Computed values

At the r2SCAN level, CaNiAl3 [#62] shows a d_NN(Ni–Al) of 2.35 Å and a d_NN(Ca–Ni) of 3.05 Å. At the r2SCAN+rVV10 level, BaLa2CuS4 [Cmcm] shows a d_NN(Cu–S) of 2.34 Å, a d_NN(La–S) of 2.85 Å and a d_NN(Ba–S) of 3.19 Å. At the r2SCAN level, Sr3Mg2In9 [#71] shows a first-neighbor distance r(In–In) of 2.92 Å, a d_NN(Mg–In) of 2.98 Å and a d_NN(Sr–In) of 3.48 Å. At the r2SCAN+rVV10 level, GdErH2I4 [#187] shows a d_NN(Er–H) of 2.30 Å, a d_NN(Gd–H) of 2.30 Å, a d_NN(Er–I) of 3.10 Å and a d_NN(Gd–I) of 3.14 Å. At the r2SCAN level, Ni2RuZnC [P4/mmm] shows a d_NN(Ni–C) of 1.88 Å, a d_NN(Ru–C) of 1.98 Å and a d_NN(Ru–Zn) of 2.66 Å. According to r2SCAN, Ag3ZnGa12 [#123] has a d_NN(Ag–Ga) of 2.88 Å, a first-neighbor distance r(Ga–Ga) of 2.88 Å and a d_NN(Zn–Ga) of 2.88 Å. According to r2SCAN, DyNiAl2 [#63] has a d_NN(Ni–Al) of 2.44 Å and a d_NN(Dy–Ni) of 2.81 Å. According to r2SCAN+rVV10, Tl6MgI2Br6 [#225] has a d_NN(Mg–Br) of 2.74 Å and a d_NN(Tl–I) of 3.33 Å. At the r2SCAN level, K2Eu(CO3)2 [#166] shows a d_NN(C–O) of 1.29 Å, a d_NN(Eu–O) of 2.46 Å and a d_NN(K–O) of 2.87 Å. According to r2SCAN, EuIrSiN [#129] has a d_NN(Si–N) of 1.71 Å, a d_NN(Ir–Si) of 2.36 Å and a d_NN(Eu–N) of 2.39 Å. According to r2SCAN+rVV10, TeBr4 [#15] has a d_NN(Te–Br) of 2.52 Å. At the r2SCAN level, La6Zn5Ge [#65] shows a d_NN(La–Zn) of 3.15 Å and a d_NN(La–Ge) of 3.20 Å. According to r2SCAN+rVV10, FrPdH [#63] has a d_NN(Pd–H) of 1.73 Å and a d_NN(Fr–H) of 3.14 Å. At the r2SCAN level, KMnTc2O8 [#164] shows a d_NN(Tc–O) of 1.72 Å, a d_NN(Mn–O) of 2.07 Å and a d_NN(K–O) of 2.83 Å. At the r2SCAN level, Pd3Cu2Ga [#65] shows a d_NN(Pd–Ga) of 2.55 Å and a d_NN(Pd–Cu) of 2.59 Å. At the r2SCAN level, BaAuZnSn2 [#119] shows a d_NN(Au–Sn) of 2.77 Å, a d_NN(Zn–Sn) of 2.77 Å and a d_NN(Ba–Sn) of 3.70 Å.